DFT (PBEsol) run on anatase TiO₂ co-doped with 2 Mg and 4 Ta on Ti sites per 12 formula units, lowest arrangement found, stress-free (remark: the same calculation in r2SCAN+rVV10 missed its lab check; these methods wrongly put other TiO2 phases below rutile) finished: energy relative to the rutile phase = -38.6 meV per formula unit
r2SCAN+rVV10 run on TiO₂ in the α-PbO₂ structure with 2 Ti replaced by Gd and 1 oxygen vacancy in a cell of 8 formula units, lowest arrangement found, stress-free (remark: this method missed its lab check; the α-PbO2-type cell is probably only metastable; the α-PbO2-type cell is partly reconstructed; these methods wrongly put other TiO2 phases below rutile; the α-PbO2-type cell's phonons weren't tested) finished: energy relative to the rutile phase = -149.0 meV per formula unit
r2SCAN+rVV10 run on anatase TiO2 with 1 Nd for Ti and 1 F for O in 8 formula units, lowest arrangement found, stress-free (remark: this method missed its lab check; the rutile cell is partly reconstructed; these methods wrongly put other TiO2 phases below rutile) finished: energy relative to the rutile phase = -49.7 meV per formula unit
DFT-LDA run on TiO₂ (anatase, 12 f.u.) with 2 of the Ti sites occupied by Y and 1 of the O sites vacant, lowest arrangement found, stress-free (remark: the same calculation in r2SCAN+rVV10 missed its lab check; the rutile cell can't hold a distortion that may lower it; these methods wrongly put other TiO2 phases below rutile) finished: energy relative to the rutile phase = -38.6 meV per formula unit
DFT-LDA run on anatase TiO₂:Sr,H (1 Sr replacing Ti, 2 interstitial H, 16-formula-unit cell), lowest arrangement found, stress-free (remark: the same calculation in r2SCAN+rVV10 missed its lab check; the rutile cell can't hold a distortion that may lower it; these methods wrongly put other TiO2 phases below rutile) finished: energy relative to the rutile phase = -40.6 meV per formula unit
r2SCAN+rVV10 run on TiO₂ in the α-PbO₂ structure with 2 Ti replaced by Bi and 1 oxygen vacancy in a cell of 8 formula units, lowest arrangement found, stress-free (remark: this method missed its lab check; the α-PbO2-type cell is probably only metastable; the α-PbO2-type cell is partly reconstructed; these methods wrongly put other TiO2 phases below rutile; the α-PbO2-type cell's phonons weren't tested) finished: energy relative to the rutile phase = -117.0 meV per formula unit
HSE06 on r2SCAN+rVV10 geometries run on Te-doped brookite TiO₂ (3 Te on Ti sites per 8 f.u.), one quasi-random cell, stress-free (remark: the same calculation in r2SCAN+rVV10 missed its lab check; these methods wrongly put other TiO2 phases below rutile; the brookite cell's phonons weren't tested) finished: energy relative to the rutile phase = -133.8 meV per formula unit
DFT-LDA run on Mg/Ta-substituted TiO₂ with the α-PbO₂ crystal structure (1 Ti-site Mg and 2 Ti-site Ta per 8 f.u.), lowest arrangement found, stress-free (remark: the same calculation in r2SCAN+rVV10 missed its lab check; these methods wrongly put other TiO2 phases below rutile; the α-PbO2-type cell's phonons weren't tested) finished: energy relative to the rutile phase = -25.5 meV per formula unit
DFT-LDA run on Ce-doped brookite TiO₂ (3 Ce on Ti sites per 8 f.u.), one quasi-random cell, stress-free (remark: the same calculation in r2SCAN+rVV10 missed its lab check; the brookite cell is partly reconstructed; these methods wrongly put other TiO2 phases below rutile; the brookite cell's phonons weren't tested) finished: energy relative to the rutile phase = -112.2 meV per formula unit
HSE06 on r2SCAN+rVV10 geometries run on TiO₂ in the α-PbO₂ structure with 2 Ti replaced by Dy and 1 oxygen vacancy in a cell of 8 formula units, lowest arrangement found, stress-free (remark: the same calculation in r2SCAN+rVV10 missed its lab check; the α-PbO2-type cell is probably only metastable; the α-PbO2-type cell is partly reconstructed; these methods wrongly put other TiO2 phases below rutile; the α-PbO2-type cell's phonons weren't tested) finished: energy relative to the rutile phase = -65.6 meV per formula unit
DFT (PBEsol) run on anatase TiO₂:In,Li (1 In replacing Ti, 1 interstitial Li, 8-formula-unit cell), lowest arrangement found, stress-free (remark: the same calculation in r2SCAN+rVV10 missed its lab check; these methods wrongly put other TiO2 phases below rutile) finished: energy relative to the rutile phase = -40.0 meV per formula unit
DFT-LDA run on α-PbO₂-phase TiO₂ with 1 Pb on the Ti sublattice and 2 F on the O sublattice per 8-f.u. supercell, lowest arrangement found, stress-free (remark: the same calculation in r2SCAN+rVV10 missed its lab check; the α-PbO2-type cell is partly reconstructed; functionals give different forms of the α-PbO2-type cell; these methods wrongly put other TiO2 phases below rutile; the α-PbO2-type cell's phonons weren't tested) finished: energy relative to the rutile phase = -6.3 meV per formula unit
r2SCAN+rVV10 run on TiO₂ in the α-PbO₂ structure with 2 Ti replaced by Ga and 1 oxygen vacancy in a cell of 12 formula units, lowest arrangement found, stress-free (remark: this method missed its lab check; these methods wrongly put other TiO2 phases below rutile; the α-PbO2-type cell's phonons weren't tested) finished: energy relative to the rutile phase = -2.4 meV per formula unit
r2SCAN+rVV10 run on Sr/Ta-substituted TiO₂ with the α-PbO₂ crystal structure (1 Ti-site Sr and 2 Ti-site Ta per 8 f.u.), lowest arrangement found, stress-free (remark: this method missed its lab check; the α-PbO2-type cell is partly reconstructed; these methods wrongly put other TiO2 phases below rutile; the α-PbO2-type cell's phonons weren't tested) finished: energy relative to the rutile phase = -136.0 meV per formula unit
DFT-LDA run on TiO₂ in the α-PbO₂ structure with 2 Ti replaced by Lu and 1 oxygen vacancy in a cell of 16 formula units, lowest arrangement found, stress-free (remark: the same calculation in r2SCAN+rVV10 missed its lab check; the rutile cell can't hold a distortion that may lower it; the α-PbO2-type cell is partly reconstructed; these methods wrongly put other TiO2 phases below rutile; the α-PbO2-type cell's phonons weren't tested) finished: energy relative to the rutile phase = -33.7 meV per formula unit
r2SCAN+rVV10 run on anatase TiO₂ with 1 Ti replaced by Hf in a supercell of 8 formula units, stress-free (remark: this method missed its lab check; these methods wrongly put other TiO2 phases below rutile) finished: energy relative to the rutile phase = -3.3 meV per formula unit
DFT (PBEsol) run on α-PbO2-type TiO2 with 1 Sc for Ti and 1 Ta for Ti in 16 formula units, lowest arrangement found, stress-free (remark: the same calculation in r2SCAN+rVV10 missed its lab check; these methods wrongly put other TiO2 phases below rutile; the α-PbO2-type cell's phonons weren't tested) finished: energy relative to the rutile phase = -24.9 meV per formula unit
DFT (PBEsol) run on anatase TiO₂:Y,H (1 Y replacing Ti, 1 interstitial H, 16-formula-unit cell), lowest arrangement found, stress-free (remark: the same calculation in r2SCAN+rVV10 missed its lab check; the rutile cell can't hold a distortion that may lower it; these methods wrongly put other TiO2 phases below rutile) finished: energy relative to the rutile phase = -49.9 meV per formula unit
DFT-LDA run on 16-formula-unit brookite TiO₂ cell containing 1 Ba in place of Ti and 1 vacant O site, lowest arrangement found, stress-free (remark: the same calculation in r2SCAN+rVV10 missed its lab check; the rutile cell is partly reconstructed; the rutile cell can't hold a distortion that may lower it; the brookite cell is partly reconstructed; these methods wrongly put other TiO2 phases below rutile; the brookite cell's phonons weren't tested) finished: energy relative to the rutile phase = -54.5 meV per formula unit
DFT-LDA run on anatase-phase TiO₂ with 1 Ti replaced by Ga and 1 O replaced by Cl in a cell of 8 formula units, lowest arrangement found, stress-free (remark: the same calculation in r2SCAN+rVV10 missed its lab check; these methods wrongly put other TiO2 phases below rutile) finished: energy relative to the rutile phase = 49.3 meV per formula unit
DFT-LDA run on anatase TiO₂:Mg,H (1 Mg replacing Ti, 2 interstitial H, 16-formula-unit cell), lowest arrangement found, stress-free (remark: the same calculation in r2SCAN+rVV10 missed its lab check; the rutile cell can't hold a distortion that may lower it; these methods wrongly put other TiO2 phases below rutile) finished: energy relative to the rutile phase = -9.1 meV per formula unit
DFT (PBEsol) run on Si-substituted α-PbO₂-type TiO₂ (4 Si_Ti per 8 f.u.), one quasi-random cell, stress-free (remark: the same calculation in r2SCAN+rVV10 missed its lab check; these methods wrongly put other TiO2 phases below rutile; the α-PbO2-type cell's phonons weren't tested) finished: energy relative to the rutile phase = 5.3 meV per formula unit
DFT-LDA run on Ca/Ta-substituted TiO₂ with the α-PbO₂ crystal structure (1 Ti-site Ca and 2 Ti-site Ta per 8 f.u.), lowest arrangement found, stress-free (remark: the same calculation in r2SCAN+rVV10 missed its lab check; functionals give different forms of the α-PbO2-type cell; these methods wrongly put other TiO2 phases below rutile; the α-PbO2-type cell's phonons weren't tested) finished: energy relative to the rutile phase = -85.6 meV per formula unit
r2SCAN+rVV10 run on anatase TiO₂ with 7 Ti replaced by Sn in a supercell of 8 formula units, one quasi-random cell, stress-free (remark: this method missed its lab check; these methods wrongly put other TiO2 phases below rutile) finished: energy relative to the rutile phase = 264.1 meV per formula unit
DFT-LDA run on anatase TiO2 with 1 Zn for Ti and 2 F for O in 8 formula units, lowest arrangement found, stress-free (remark: the same calculation in r2SCAN+rVV10 missed its lab check; these methods wrongly put other TiO2 phases below rutile) finished: energy relative to the rutile phase = 35.4 meV per formula unit
HSE06 on r2SCAN+rVV10 geometries run on anatase TiO2 with 1 Mg for Ti and 2 F for O in 16 formula units, lowest arrangement found, stress-free (remark: the same calculation in r2SCAN+rVV10 missed its lab check; these methods wrongly put other TiO2 phases below rutile) finished: energy relative to the rutile phase = -62.3 meV per formula unit
DFT (PBEsol) run on α-PbO₂-phase TiO₂ with 1 Sc on the Ti sublattice and 1 F on the O sublattice per 8-f.u. supercell, lowest arrangement found, stress-free (remark: the same calculation in r2SCAN+rVV10 missed its lab check; these methods wrongly put other TiO2 phases below rutile; the α-PbO2-type cell's phonons weren't tested) finished: energy relative to the rutile phase = -10.7 meV per formula unit
DFT (PBEsol) run on anatase TiO2 with 3 Ga for Ti and 3 Ta for Ti in 8 formula units, one quasi-random cell, stress-free (remark: the same calculation in r2SCAN+rVV10 missed its lab check; these methods wrongly put other TiO2 phases below rutile) finished: energy relative to the rutile phase = 26.6 meV per formula unit
DFT (PBEsol) run on α-PbO2-type TiO2 with 1 Y for Ti and 1 Sb for Ti in 8 formula units, lowest arrangement found, stress-free (remark: the same calculation in r2SCAN+rVV10 missed its lab check; these methods wrongly put other TiO2 phases below rutile; the α-PbO2-type cell's phonons weren't tested) finished: energy relative to the rutile phase = -56.4 meV per formula unit
HSE06 on r2SCAN+rVV10 geometries run on Al/Ta-substituted TiO₂ with the α-PbO₂ crystal structure (1 Ti-site Al and 1 Ti-site Ta per 8 f.u.), lowest arrangement found, stress-free (remark: the same calculation in r2SCAN+rVV10 missed its lab check; these methods wrongly put other TiO2 phases below rutile; the α-PbO2-type cell's phonons weren't tested) finished: energy relative to the rutile phase = -9.4 meV per formula unit
DFT (PBEsol) run on α-PbO2-type TiO2 with 2 Er for Ti and 1 O vacancy in 12 formula units, lowest arrangement found, stress-free (remark: the same calculation in r2SCAN+rVV10 missed its lab check; the rutile cell can't hold a distortion that may lower it; the α-PbO2-type cell is partly reconstructed; these methods wrongly put other TiO2 phases below rutile; the α-PbO2-type cell's phonons weren't tested) finished: energy relative to the rutile phase = -66.9 meV per formula unit
r2SCAN+rVV10 run on TiO₂ (anatase, 8 f.u.) with 2 of the Ti sites occupied by Al and 1 of the O sites vacant, one quasi-random cell, stress-free (remark: this method missed its lab check; the anatase cell is partly reconstructed; these methods wrongly put other TiO2 phases below rutile) finished: energy relative to the rutile phase = -55.2 meV per formula unit